First-principles data

We ran HSE06 on r²SCAN geometries on interstitial Cu at the P-core 90° Lomer dislocation in cubic gallium phosphide (F-43m) (Burgers vector 1/2⟨110⟩, line along ⟨110⟩, glide plane (001), core structure: 5/7 ring, one defect per 15.4 Å of line) (remark: not checked against measurements; the crystal between the cell's cores is strongly sheared) and found that its lowest-formation-energy charge state in the dislocation core, EF at midgap is -1 e, its equilibrium charge state q in the bulk for EF = E_VBM + Eg/2 is 1 e and its bulk defect level (+1/-1) above Ev is 2.07 eV.
When Nb diffusion via vacancies in hexagonal AlNTi2 (P63/mmc) (occupying the Al lattice site, associated with a missing Al atom) is calculated with optB86b-vdW on r²SCAN geometries (remark: not checked against measurements), the binding energy of the solute–vacancy pair (positive values mean binding) is 0.01 eV.